crystal; space group; system; theory; remark; result
Sn7GeW8O33; P1; -; r2SCAN+U; -; atomic volume 14 Å³/atom
Ta22TlGa5SnC16; R3m; -; DFT-r2SCAN; -; E_f -0.6 eV per atom
GaAl3P4; P21/c; -; r2SCAN+rVV10; -; "ρ 2.75 g cm⁻³; energy relative to competing phases 51 meV/atom; cohesive energy (E_coh) 4.19 eV per atom"
(1 0 3)-oriented WGe2 surface; I4/mmm; -; DFT-r2SCAN; -; work function 4.5 eV
Ni5Ge2Bi; P6_3/mmc; -; r2SCAN+rVV10; -; "modulus of elasticity in shear 50 GPa; tensile modulus 135 GPa"
Ca9CdO10; Cmmm; -; G0W0 with the Bethe-Salpeter equation (from r2SCAN); -; "computed E_g^opt (G0W0+BSE) 3.97 eV; computed exciton binding energy included in the optical gap 0.35 eV"
Zn2Mo3O8; R-3m; -; DFT-r2SCAN; -; "modulus of elasticity in shear 58 GPa; tensile modulus 158 GPa"
KBiTe2; R-3m; -; DFT-HSE06; -; "computed E_g^dir 1.89 eV; bandgap calculated with spin–orbit coupling (SOC) 0.82 eV"
CrB2; R-3m; (10-11) surface; DFT-r2SCAN; -; surface energy γ 2.7 J/m^2
SrScHf2N4; C2/m; -; DFT-r2SCAN; -; "ρ 8.78 g cm⁻³; energy relative to competing phases 88 meV/atom; cohesive energy (E_coh) 6.49 eV per atom; DOS at the Fermi level 0.18 per eV per atom"
double perovskite Sr2AlTaO6; Fm-3m; -; DD-RSH-CAM with spin-orbit coupling; -; computed band gap 6.5 eV
(0 0 1)-oriented AgCuSnTe3 surface; P2_1/m; -; r2SCAN+rVV10; -; surface energy γ 0.3 J/m^2
RbYThTiO6; P4/nmm; -; r2SCAN+rVV10; -; atomic volume 14 Å³/atom
cubic perovskite LaCuO3; -; -; r2SCAN+U; -; E_f -2.2 eV per atom
Cu2WO4; Cmc2_1; -; DFT-r2SCAN; -; "ρ 6.83 g cm⁻³; energy relative to competing phases 35 meV/atom; cohesive energy (E_coh) 5.38 eV per atom"
(0 0 1)-oriented Ti3Al7 surface; C2/m; sites: 1; RPA, on RPBE's structures; -; "hydrogen adsorption energy in the random phase approximation -0.22 eV; nitrogen adsorption energy in the random phase approximation -1.01 eV; RPA adsorption energy of H relative to that of N 0.79 eV"
MnSc2Hf2N5; C2/m; -; DFT-r2SCAN; -; computed band gap 0.0 eV
Co3NiAlSi3; Pm; -; DFT-r2SCAN; -; E_f -0.4 eV per atom
AgZn3ScO5; R3m; -; DFT-r2SCAN; -; E_f -2.0 eV per atom
Zn2InSbTe2; Imm2; -; DFT-HSE06; -; computed E_g^dir 1.48 eV
RbGd2AlTa2O10; C2/c; -; r2SCAN+rVV10; -; atomic volume 13 Å³/atom
KTi5TaSi10As2; Imm2; -; DFT-r2SCAN; -; magnetic moment per atom 0.0 μB/atom
CuCdGaS3; Cm; -; DFT-r2SCAN; -; magnetic moment per atom 0.0 μB/atom
Li4Mg2SiTe2; P-3m1; -; DFT-r2SCAN; -; "ρ 2.98 g cm⁻³; energy relative to competing phases 43 meV/atom; cohesive energy (E_coh) 2.93 eV per atom"
Pd13Be11Ga2; Cmmm; (010) surface; RPBE; on (010), nearest to Ga; RPBE dissociative adsorption energy of CH4 (adjacent fragments) 1.58 eV
Rb2CoTe3O12; Pmna; -; r2SCAN+U; -; magnetic moment per atom 0.0 μB/atom
Ba15Ca8Mo8O48; F-43m; -; DFT-r2SCAN; -; E_f -2.9 eV per atom
Sc6Cu23; Fm-3m; -; DFT-r2SCAN; -; "ρ 7.17 g cm⁻³; energy relative to competing phases 27 meV/atom; cohesive energy (E_coh) 4.10 eV per atom; DOS at the Fermi level 0.61 per eV per atom"
YMgAl; P-62m; -; DFT-r2SCAN; -; atomic volume 24 Å³/atom
NbAsO4; Pnma; element: O; r2SCAN, initial state alone; -; "mean O 1s core-electron binding energy (CEBE) neglecting final-state effects 527.77 eV; range of initial-state O 1s binding energies across sites 0.39 eV"
(0001)-oriented ReCl3 surface; R-3m; -; the study of adsorption in HSE06+D4 (starting from r2SCAN+rVV10's structures); -; HSE06-D4 adsorption energy of CO -0.16 eV
Pd3AsS5; P212121; -; DFT-r2SCAN; -; "modulus of elasticity in shear 33 GPa; tensile modulus 84 GPa"